Simulation summary

restructured a-Si3N4 with NH2 and NH groups after adsorption of 1.7 HCl molecules per nm², removal of one surface atom as NH3(g), lateral cell area of 1.16 nm² by r2SCAN+rVV10 (remark: not checked against measurements; a rebuilt layer, which a real surface needn't reach; an upper bound; one patch of a glass that a learned potential made) → E_rem, lowest value among the sites found, any ligands sourced from the surface 2.76 eV